[DFT (LDA)] BaAgLiSe2 (#67): calculated lowest direct bandgap = 1.242 eV
[DFT (r2SCAN)] Mn2Ga3 (P-3m1), spins ferromagnetic: net magnetization = 1.11 Bohr magnetons per atom
[hybrid DFT (HSE06)] Co2NiSiO4 (#42): maximum site-projected spin moment = 2.474 μ_B
[PBEsol+DMFT] Ir3NiCu2 (#99): maximum dynamically screened moment of a d shell in the paramagnetic state = 0.123 μ_B, instantaneous d-shell moment (maximum over sites) = 1.065 μ_B, ratio of the quasiparticle effective mass to the band mass = 1.107
[rev-vdW-DF2] Bi2STe2 (#10): reciprocal of the direction-averaged inverse hole effective mass = 0.156 mₑ
[HLE17] LuFe2CoC (#123): electronic DOS in a window of about ±0.2 eV centered on the Fermi energy = 1.124 states/eV per atom, electron spin polarization in an energy window around EF = -61.94 %, maximum site-projected spin moment = 2.498 μ_B
[hybrid DFT (HSE06)] Mn4C3O (#65): electronic DOS in a window of about ±0.2 eV centered on the Fermi energy = 0.174 states/eV per atom, electron spin polarization in an energy window around EF = 38.73 %, maximum site-projected spin moment = 3.511 μ_B
[hybrid DFT (HSE06)] CsCdIrCl6 (#149) (remark: doubtful: it includes the strain energy of another functional's geometry): formation energy from the elements = -1.21 eV atom⁻¹